Calculations on PdPtAgZn [I4/mmm] with PBEsol yield a density of states N(E) averaged over approximately E_F ± 0.2 eV of 0.348 states/eV per atom, a polycrystalline shear modulus in the Voigt-Reuss-Hill approximation of 48.06 GPa, a Young's modulus E in the Hill approximation of 132.2 GPa, a C11 of 237.2 GPa, a C12 of 119.6 GPa and a C13 of 170.2 GPa.
Calculations on Si5C [No. 156] with MS-PBEl yield a density of states N(E) averaged over approximately E_F ± 0.2 eV of 0.033 states/eV per atom.
Calculations on InAu2ZnGa [No. 156] with HSE03 (remark: doubtful: it relaxed to a cell whose proportions differ from the given one's by over 8%) yield a density of states N(E) averaged over approximately E_F ± 0.2 eV of 0.273 states/eV per atom.
Calculations on Cu3Zn2Al [Cmmm] (on the lattice of Au3Zn2Al) with LDA yield a density of states N(E) averaged over approximately E_F ± 0.2 eV of 0.242 states/eV per atom.